1. reaction MoCp(CO)(NO)* → MoCp(CO)* + NO* on Mo(321): rev-vdW-DF2 (remark: this method missed its lab check; the barrier may be far too high, as the path may not begin at the reactant's lowest pose) transition-state energy relative to the adsorbed reactant 0.64 eV
2. cleavage of H from the cyclic adsorbate cyclo[C(CH(CH3)2)CH2CH2CH(CH3)CH2CH2]*, leaving cyclo[C(CH(CH3)2)CH2CH2CH(CH3)CH2CH]* and H*, on Ru(10-15): RPBE//rev-vdW-DF2 transition-state energy relative to the adsorbed reactant 0.06 eV